[r2SCAN+rVV10] hydroxylated α-cristobalite SiO2(101) (single silanols, 4.9 OH/nm²), band of the torsion of OH bonded to Si (mixed with the bend of OH bonded to Hf; the lower in wavenumber of 2 such; one mode per cell) at the reacting site after the step Hf-O-H* + InMe3 → Hf-O-InMe2* + CH4 (earlier: HfCl4 binds at O-H and loses Cl as HCl, then H2O replaces the grafted group's Cl with OH, releasing HCl (three times)), lateral cell size 1.6 nm² (remark: not checked against measurements; the product may have lower forms): per-cell infrared absorption intensity for light polarized normal to the surface = 15 km/mol